DFT results

GaCrF6 [Imma, #74] / HSE06 hybrid DFT (remark: without scattering by spins) / lattice thermal conductivity along a at 300 K by the Boltzmann equation in HSE06 7.32 W/(m K) / lattice thermal conductivity along b at 300 K by the Boltzmann equation in HSE06 7.27 W/(m K) / lattice thermal conductivity along c at 300 K by the Boltzmann equation in HSE06 6.99 W/(m K) / mean lattice thermal conductivity with one isotope of each element at 300 K by the Boltzmann equation in HSE06 7.21 W/(m K) / lattice thermal conductivity in its best direction at 300 K by the Boltzmann equation in HSE06 7.32 W/(m K)